Ba6Se3TeS2 (space group C2/m, No. 12) was studied in r²SCAN, where its highest Γ-point phonon frequency of the simulation cell equals 182.0 cm^-1 and its energy of mixing ΔE_mix (reference states: Ba2SeTe and Ba2SeS, both in space group P4/mmm) equals 2.463 meV atom⁻¹.
Within LDA, CrAl2Ga2 (space group Fmmm, No. 69) is found to have a highest Γ-point phonon frequency of the simulation cell of 438.1 cm^-1, a G_Hill of 76.10 GPa, a VRH Young's modulus of 183.3 GPa, a VRH Poisson's ratio of 0.204, a polycrystalline longitudinal sound velocity of 6.559 km s⁻¹ and a transverse wave speed c_T in a polycrystalline solid of 3.998 km s⁻¹.
Within rVV10, In3GaBi4S4 (space group P1, No. 1) is found to have a highest Γ-point phonon frequency of the simulation cell of 256.5 cm^-1 and an energy of mixing ΔE_mix (reference states: InBiS and GaBiS, both in space group C2/m) of 0.921 meV atom⁻¹.
Within SevenNet-0+D3(BJ) (machine-learned potential), Sr2SbAsH2 (space group Pm, No. 6) (remark: doubtful: it relaxed to a cell whose proportions differ from the given one's by over 8%) is found to have a highest Γ-point phonon frequency of the simulation cell of 2344 cm^-1.